Crystal, Case, Method, Remark, Result
Ga-doped wurtzite Al0.67Sc0.33N with Ga on 16.7% of cation sites, "(0001) film, εxx = εyy = -2%, single SQS cell (Al24Sc16Ga8N48), single ferroelectric domain", PBEsol, not checked against measurements, "e33 1.66 C m⁻²; e31 -0.75 C m⁻²; e15 -0.40 C m⁻²; e31,eff of a substrate-clamped thin film -1.63 C m⁻²"
La-doped wurtzite AlN with La on 16.7% of cation sites, "(0001) film, εxx = εyy = -1%, single SQS cell (Al40La8N48), single ferroelectric domain", r²SCAN+rVV10, not checked against measurements, "e33 1.02 C m⁻²; e31 -0.64 C m⁻²; e15 -0.64 C m⁻²; e31,eff of a substrate-clamped thin film -0.98 C m⁻²"
wurtzite GaN with In on 16.7% of the cation sites, "(0001) film at +3% biaxial strain, one quasi-random Ga40In8N48 cell, single domain", LDA, not checked against measurements, "e33 1.29 C m⁻²; e31 -0.22 C m⁻²; e15 -0.20 C m⁻²; e31,eff of a substrate-clamped thin film -0.59 C m⁻²"
polar orthorhombic (space group No. 29) Hf0.5Zr0.5O2 co-substituted with Al (6.25% of cation sites) and Ga (6.25% of cation sites) plus compensating O-site vacancies (3.12% of O sites), "mechanically free, single Hf14Zr14Al2Ga2O62 SQS, monodomain, long axis as 1, polarization as 3, sign of P taken from the fluorite reference", r²SCAN+rVV10, not checked against measurements; the polar phase is strongly distorted, e33 -1.39 C m⁻²; e31 -1.37 C m⁻²; e32 -1.43 C m⁻²; e15 -0.17 C m⁻²; e24 0.71 C m⁻²
wurtzite Al0.67Sc0.33N doped with Mg on 6.25% of cation sites and charge-compensated by vacancies on 2.08% of the N sites, "fully relaxed, single Al29Sc16Mg3N47 SQS, single domain", PBEsol, not checked against measurements, "e33 2.86 C m⁻²; e31 -0.70 C m⁻²; e15 -0.26 C m⁻²; e31,eff of a substrate-clamped thin film -2.93 C m⁻²"
wurtzite ZnO with Mg on 41.7% of the cation sites, "stress-free, one quasi-random Zn28Mg20O48 cell, single domain", r2SCAN, not checked against measurements, "e33 1.43 C m⁻²; e31 -0.63 C m⁻²; e15 -0.45 C m⁻²; e31,eff of a substrate-clamped thin film -1.42 C m⁻²"
"ZrO2:Ba (Pca2₁, 6.25% cation-site substitution, 3.12% of O sites vacant for charge balance)", "(111) thin film under 0% epitaxial strain, equal biaxial, one Zr30Ba2O62 SQS supercell, single-domain, Cartesian 1 along the longest lattice vector of the polar cell, 3 along +P with fluorite as the zero of polarization", LDA, not checked against measurements, e33 -1.99 C m⁻²; e31 -1.13 C m⁻²; e32 -2.18 C m⁻²; e15 -0.20 C m⁻²; e24 0.56 C m⁻²
"polar o-phase HfO2 with Zr replacing 75% of the cations plane by plane, in adjacent cation planes normal to its b axis", "0 GPa, relaxed Zr24Hf8O64 supercell, single domain, 1-axis on the long axis, 3-axis on the polarization vector as defined from cubic fluorite", r²SCAN+rVV10, not checked against measurements, e33 -1.60 C m⁻²; e31 -1.64 C m⁻²; e32 -1.78 C m⁻²; e15 -0.25 C m⁻²; e24 0.70 C m⁻²
"HfO2:La (Pca2₁, 6.25% cation-site substitution, 1.56% of O sites vacant for charge balance)", "(001) thin film under -3% epitaxial strain, equal biaxial, one Hf30La2O63 SQS supercell, single-domain, Cartesian 1 along the longest lattice vector of the polar cell, 3 along +P with fluorite as the zero of polarization", r²SCAN+rVV10, not checked against measurements; functionals disagree widely, e33 -0.29 C m⁻²
polar orthorhombic (Pca21) ZrO2 with Ni on 3.12% of the cation sites and compensating vacancies on 1.56% of the O sites, "stress-free, one quasi-random Zr31NiO63 cell, single domain, axis 1 the long one and 3 along the polarization as counted from fluorite", HSE06, not checked against measurements, e33 -1.23 C m⁻²; e31 -1.80 C m⁻²; e32 -1.66 C m⁻²; e15 -0.29 C m⁻²; e24 0.62 C m⁻²
polar orthorhombic (Pca21) Hf0.5Zr0.5O2 with Ce on 12.5% of the cation sites, "(001) film at 0% biaxial strain, one quasi-random Hf14Zr14Ce4O64 cell, single domain, axis 1 the long one and 3 along the polarization as counted from fluorite", LDA, not checked against measurements, e33 -1.68 C m⁻²; e31 -0.96 C m⁻²; e32 -1.37 C m⁻²; e15 -0.06 C m⁻²; e24 0.75 C m⁻²
"ZrO2:Ba (Pca2₁, 3.12% cation-site substitution, 1.56% of O sites vacant for charge balance)", "mechanically free, single Zr31BaO63 SQS, monodomain, long axis as 1, polarization as 3, sign of P taken from the fluorite reference", LDA, not checked against measurements, e33 -1.80 C m⁻²; e31 -1.17 C m⁻²; e32 -1.91 C m⁻²; e15 -0.17 C m⁻²; e24 0.69 C m⁻²